First-principles data

Al3B3N4As2 [P3m1], -1% biaxial strain in the (0001) plane / r²SCAN+rVV10 / D(E) averaged from about 0.4 eV below to about 0.4 eV above EF: 0.093 states/eV per atom / strain energy Es: 2.827 meV atom⁻¹ / average in-plane stress (σxx + σyy)/2 (tensile > 0): -3.809 GPa
cubic La3TiO [Pm-3m] / HSE / D(E) averaged from about 0.4 eV below to about 0.4 eV above EF: 0.869 states/eV per atom
monoclinic ordered Hf1.5Ti0.5O [C2/m], lattice parameters set to Hf3ZrO2 values / GGA-PBEsol / D(E) averaged from about 0.4 eV below to about 0.4 eV above EF: 0.454 states/eV per atom
monoclinic ZrVPt2Se8 [P2/m] / r²SCAN / D(E) averaged from about 0.4 eV below to about 0.4 eV above EF: 0.332 states/eV per atom / spin polarization near the Fermi level: 39.78 % / maximum local spin moment: 1.533 μB
orthorhombic TaCu3 [Pmmn] / WC / D(E) averaged from about 0.4 eV below to about 0.4 eV above EF: 0.342 states/eV per atom
Ti5Co2 [C2/c], +1% uniaxial strain along [010] / HSE (remark: doubtful: the average over energy may be far from the value at the Fermi level itself, and can even change the other way) / D(E) averaged from about 0.4 eV below to about 0.4 eV above EF: 0.419 states/eV per atom
Pd4NiAuIn6 [I4/mmm] / HSE / D(E) averaged from about 0.4 eV below to about 0.4 eV above EF: 0.233 states/eV per atom
monoclinic In6S2Se2Te5 [C2/m], lattice parameters set to Sb6S2Se2Te5 values / LDA / D(E) averaged from about 0.4 eV below to about 0.4 eV above EF: 0.320 states/eV per atom
MoCu12 [Im-3] / LDA / D(E) averaged from about 0.4 eV below to about 0.4 eV above EF: 0.550 states/eV per atom
tetragonal Sn3CGe2 [P-4m2], under uniaxial strain of +1.5% in the [001] direction, other dimensions fixed / r²SCAN / D(E) averaged from about 0.4 eV below to about 0.4 eV above EF: 0.129 states/eV per atom / strain energy Es: 1.662 meV atom⁻¹ / axial stress under uniaxial loading (tensile positive): 1.580 GPa
monoclinic Sr2CaIrS6 [P2_1/c] / r²SCAN / D(E) averaged from about 0.4 eV below to about 0.4 eV above EF: 0.623 states/eV per atom / GH: 23.73 GPa / Young's modulus E in the Hill approximation: 62.56 GPa / VRH Poisson's ratio: 0.318 / longitudinal sound speed in the polycrystalline material: 4.497 km s⁻¹ / transverse wave speed cT in a polycrystalline solid: 2.324 km s⁻¹
MgPd4Zn2Ga [Cmmm], at 4 GPa / GGA-PBEsol / D(E) averaged from about 0.4 eV below to about 0.4 eV above EF: 0.293 states/eV per atom
trigonal V2PdAuS4 [P312], uniaxially strained by -0.5% along [0001] / GGA-PBEsol / D(E) averaged from about 0.4 eV below to about 0.4 eV above EF: 0.439 states/eV per atom / strain energy Es: 0.529 meV atom⁻¹ / axial stress under uniaxial loading (tensile positive): -1.965 GPa
hexagonal Hf3C2Sb [P6_3/mmc] / HSE / D(E) averaged from about 0.4 eV below to about 0.4 eV above EF: 0.273 states/eV per atom
trigonal VMo2TaSe8 [P3m1], uniaxially strained by +0.75% along [11-20] / r²SCAN+rVV10 / D(E) averaged from about 0.4 eV below to about 0.4 eV above EF: 0.200 states/eV per atom / spin polarization near the Fermi level: -8.46 % / maximum local spin moment: 1.147 μB / strain energy Es: 0.557 meV atom⁻¹ / axial stress under uniaxial loading (tensile positive): 1.111 GPa
monoclinic ordered Cd0.25Hg0.75Ge0.5Si0.5P2 [C2], lattice parameters set to CdHg3Sn2Si2P8 values / GGA-PBEsol / D(E) averaged from about 0.4 eV below to about 0.4 eV above EF: 0.211 states/eV per atom